{"formula": "clean Ru(0001) surface versus an a-SiO2 surface with 4.1 OH groups per nm²", "case": "initial uptake of dicarbonyl(methylcyclopentadienyl)(nitrosyl)molybdenum with no inhibitor, precursor at 10 Pa", "xc": "transition-state theory on optB88-vdW//r²SCAN+rVV10 (no better than guessing on published processes)", "remark": "r2SCAN+rVV10 missed its lab check on sticking probabilities; first steps on ideal surfaces, not a film's selectivity; one patch of a glass that a learned potential made; the slab has a lower form; this approach missed its lab check on selectivity; uptake on Ru(0001) may be too high", "log10 of the Ru(0001)/SiO2 uptake rate ratio at 250 °C": 9.9, "log10 of the Ru(0001)/SiO2 uptake rate ratio at 350 °C": 9.1}